Simulation summary

A nitrogen interstitial defect in tetragonal Nb2RuB2 (P4/mnc, #128) was studied in r2SCAN, where its binding energy of one added N atom equals 0.46 eV, its volume that one added N atom takes up equals 5.9 Å³ and its change of the cell's net moment with one N atom added equals 0.00 μB.
orthorhombic Rb2AgTaS4 (Fddd, #70) was studied in r2SCAN, where its energy of formation equals -1.23 eV/atom.
trigonal Ba7Al16SnO32 (P3, #143) was studied in r2SCAN0, where its net moment equals 0.00 μB/atom.
Within r2SCAN+U+rVV10, trigonal CrTiBr6 (P-31c, #163) is found to have a volume of 27.8 Å³/atom.
Within r2SCAN+rVV10, hexagonal VAs (vanadium arsenide) (P6_3/mmc, #194) is found to have an energy of formation of -0.67 eV/atom.
Within r2SCAN, rhombohedral Hf3ZrO (R-3, #148) is found to have a mean surface energy of the equilibrium shape of 2.00 J/m², a share of the equilibrium shape on its main form of face of 30 %, a flatness of the equilibrium shape of 1, an elongation of the equilibrium shape of 1.02, a sphericity of the equilibrium shape of 0.96 and a formation energy of a 5 nm particle of -0.895 eV per atom.
monoclinic Gd2PdGe2 (C2/m, #12) was studied in r2SCAN, where its volume equals 21.3 Å³/atom.
hexagonal Sr3Ta6Si4O26 (P-62m, #189) was studied in r2SCAN, where its depth of the self-trapped hole's level equals 2.60 eV and its hole self-trapping energy equals 1.06 eV.
cubic Co7Al (Fm-3m, #225) was studied in r2SCAN, where its largest atomic moment equals 1.94 μB, its magnetisation equals 1.53 T, its size of the spin polarisation at Fermi level equals 68 % and its lead of parallel spins over the best other order equals 135 meV per magnetic atom.
CuNb3O8 (P21/c) was studied in r2SCAN, where its density equals 5.63 g/cm³, its energy above competing phases equals 18 meV/atom and its cohesive energy equals 6.40 eV/atom.
Within r2SCAN+rVV10, a (210)-oriented orthorhombic Pd6Se surface (Pnma, #62) is found to have a work function of 4.92 eV.
Within r2SCAN+rVV10, the (011) surface of Ag2HgSnSeS3 (P1) is found to have a surface energy of 0.39 J/m2.
Within HSE06, monoclinic Li3TcN3 (P2_1/c, #14) is found to have a calculated least direct gap of 2.31 eV.
a (001)-oriented triclinic Hf11N12 surface (P-1, #2) was studied in r2SCAN, where its adsorption energy of whole H2O in r2SCAN equals -0.72 eV.
A nitrogen interstitial defect in rhombohedral In3Te2 (R-3m, #166) was studied in r2SCAN+rVV10, where its binding energy of one added N atom equals -1.22 eV, its volume that one added N atom takes up equals 4.4 Å³ and its change of the cell's net moment with one N atom added equals 0.00 μB.
CaGa2Te4 (Cccm) was studied in HSE06, where its calculated least direct gap equals 1.22 eV and its calculated band gap with spin-orbit coupling equals 0.89 eV.